Calculated properties

SrMg2As2 (space group P-3m1, trigonal), (20-21) surface by r2SCAN+rVV10 → E_surf 0.86 J m⁻²
Tl2Mg8Te9 (space group Pm-3m, cubic), (110) surface by r2SCAN+rVV10 → E_surf 0.39 J m⁻²
In3BrCl3 (space group Pm-3m, cubic), (110) surface by r2SCAN+rVV10 (remark: perhaps lowered by a distortion) → E_surf 0.06 J m⁻²
V2Mo6MnFe (space group R3m, rhombohedral), (01-18) surface by r²SCAN → E_surf 2.95 J m⁻²
Dy2Ir3Al (space group R-3m, rhombohedral), (20-25) surface by r²SCAN → E_surf 1.87 J m⁻²
Sc4AsSe3 (space group I4/mmm, tetragonal), (100) surface by r²SCAN → E_surf 0.57 J m⁻²
HgCd3Se4 (space group I-42m), (114) surface by r2SCAN+rVV10 → E_surf 0.50 J m⁻²
Mg7ZnO8 (space group P4/mmm, tetragonal), (110) surface by r²SCAN → E_surf 1.05 J m⁻²
NaTaO2 (space group P21/m, monoclinic), (10-1) surface by r²SCAN → E_surf 0.88 J m⁻²
GeRuSe (space group Pmn21), (110) surface by r2SCAN+rVV10 → E_surf 1.29 J m⁻²
PbHfS3 (space group Cmcm, orthorhombic), (021) surface by r2SCAN+rVV10 → E_surf 0.54 J m⁻²
MgCd3Se4 (space group P-43m, cubic), (110) surface by r²SCAN → E_surf 0.41 J m⁻²
In3GaTeSe3 (space group R3m, rhombohedral), (11-20) surface by r²SCAN → E_surf 0.60 J m⁻²
PbCu2O2 (space group C2/c, monoclinic), (021) surface by r2SCAN+U → E_surf 0.61 J m⁻²
ErNbRuOs (space group F-43m), (110) surface by r²SCAN → E_surf 2.12 J m⁻²
Cs2Mg8Te9 (space group Pm-3m, cubic), (110) surface by r2SCAN+rVV10 → E_surf 0.43 J m⁻²
Ga2SbAs (space group Pna21, orthorhombic), (100) surface by r2SCAN+rVV10 → E_surf 0.66 J m⁻²
AlSb3 (space group P3m1, trigonal), (10-12) surface by r2SCAN+rVV10 (remark: may be polar) → E_surf 0.49 J m⁻²
PtSn3Se4S4 (space group P-3m1), (0001) surface by r2SCAN+rVV10 → E_surf 0.15 J m⁻²
BaLaNb2O3N3 (space group Pc, monoclinic), (001) surface by r²SCAN → E_surf 1.45 J m⁻²
Hf4CN3 (space group R-3m, rhombohedral), (01-15) surface by r²SCAN → E_surf 1.99 J m⁻²
aluminium monoxycarbide (Al2CO) (space group I-42d, tetragonal), (101) surface by r2SCAN+rVV10 → E_surf 2.41 J m⁻²
CdZn2As2 (space group I41/acd, tetragonal), (110) surface by r²SCAN → E_surf 0.52 J m⁻²
Cs2Sn2O3 (space group R-3m, rhombohedral), (0001) surface by r²SCAN → E_surf 0.21 J m⁻²
Ba3CaMg5Bi6 (space group Cm, monoclinic), (11-1) surface by r²SCAN → E_surf 0.47 J m⁻²
TlSb2O6 (space group P42/mnm, tetragonal), (101) surface by r²SCAN → E_surf 0.48 J m⁻²
La2FeRhO6 (space group P21/c, monoclinic), (010) surface by r²SCAN → E_surf 1.38 J m⁻²
WRe (space group P4/nmm, tetragonal), (103) surface by r²SCAN → E_surf 3.45 J m⁻²
RbKCdSn (space group Pmmn), (011) surface by r²SCAN → E_surf 0.27 J m⁻²
(NO)(B2F7) (space group P1, triclinic), (212) surface by r2SCAN+rVV10 (remark: perhaps lowered by a distortion) → E_surf 0.20 J m⁻²
Ba3PtS2 (space group I4/mmm), (110) surface by r²SCAN → E_surf 0.37 J m⁻²
lunar caustic (AgNO3) (space group R3c, rhombohedral), (0001) surface by r2SCAN+rVV10 (remark: may be polar) → E_surf 0.50 J m⁻²